Calculated properties

Q: What does RPBE//rev-vdW-DF2 give for the reaction RhF6* → RhF5* + F* on Si-terminated MnP-type RhSi(011) (axes b < a < c) precovered with 20.2 Rh per nm² (1.58 nm² cell)?
A: The E$_{TS}$ − E(gas-phase reactant) is -4.03 eV and the transition-state energy relative to that on the clean surface, both referenced to the gas phase is 1.17 eV.

Task: estimate the r2SCAN+rVV10//rev-vdW-DF2 result for the surface reaction HCOOH(ads) → HCO(ads) + OH(ads) on N(CH$_3$)$_2$-covered Mo(110) (2.7 N(CH$_3$)$_2$ per nm²) (surface cell area 1.12 nm²) (remark: the same calculation in rev-vdW-DF2 missed its lab check on clean surfaces' barriers; any barrier to entering the layer is left out).
Answer: E$_{TS}$ − E(gas-phase reactant) -1.64 eV

Task: estimate the optB88-vdW//rev-vdW-DF2 result for HCOOH* → COOH* + H* on Ir(111) already carrying 3.9 × 10¹⁴ CO/cm² (surface cell area 1.03 nm²) (remark: the same calculation in rev-vdW-DF2 missed its lab check on clean surfaces' barriers; any barrier to entering the layer is left out).
Answer: E$_{TS}$ − E(gas-phase reactant) 0.14 eV

Q: What does RPBE//rev-vdW-DF2 give for the reaction Rh(cod)(Cp)* → Rh(cyclo[CH2CH2CHCHCH2CHCHCH])(Cp)* + H* on Rh(211) precovered with 1.1 (Cp) per nm² (1.78 nm² cell, cod: 1,5-cyclooctadiene)?
A: The E$_{TS}$ − E(gas-phase reactant) is 1.96 eV and the transition-state energy relative to that on the clean surface, both referenced to the gas phase is 1.25 eV.

Q: What does rev-vdW-DF2 give for the step Ru(acac)3* → Ru(CH$_3$C(O)CHC(CH$_2$)O)(acac)2* + H* on the (10$\bar{1}$5) face of ruthenium precovered by 5.9 CO adsorbates per nm² (1.69 nm² cell, acac: acetylacetonate) (remark: this method missed its lab check on clean surfaces' barriers; any barrier to entering the layer is left out)?
A: The E$_{TS}$ − E(gas-phase reactant) is -4.14 eV.

Task: estimate the optB88-vdW//rev-vdW-DF2 result for AlCl3* → AlCl2* + Cl* on Ni-precovered Al/Ni-terminated NiAl(110) (22.4 Ni/nm²) (lateral cell area: 0.94 nm²) (remark: the same calculation in rev-vdW-DF2 missed its lab check on clean surfaces' barriers).
Answer: E$_{TS}$ − E(gas-phase reactant) -2.46 eV and transition-state energy relative to that on the clean surface, both referenced to the gas phase -1.13 eV

Q: What does optB88-vdW//rev-vdW-DF2 give for the reaction Ti(CH3)Cl3* → TiCl3* + CH3* on Si-terminated C54-TiSi2(111) precovered with 17.6 H per nm² (1.36 nm² cell) (remark: the same calculation in rev-vdW-DF2 missed its lab check on clean surfaces' barriers; the layer has a lower arrangement that the search missed; the barrier may be far too high, as the path may not begin at the reactant's lowest pose; the surface itself rearranges; the layer rearranges into a higher form than its reference, and a lower one may exist; the search may have missed a lower arrangement of the layer; may include a further rebuilding of the surface; only an estimate, as no saddle converged)?
A: The E$_{TS}$ − E(gas-phase reactant) is 0.16 eV and the transition-state energy relative to that on the clean surface, both referenced to the gas phase is 1.09 eV.

Q: What does r2SCAN+rVV10//rev-vdW-DF2 give for the reaction Mo(C6H6)2* → Mo(cyclo[CCHCHCHCHCH])(C6H6)* + H* on Si-terminated hexagonal MoSi2(10-11) (remark: the same calculation in rev-vdW-DF2 missed its lab check)?
A: The E$_{TS}$ − E(gas-phase reactant) is -0.14 eV.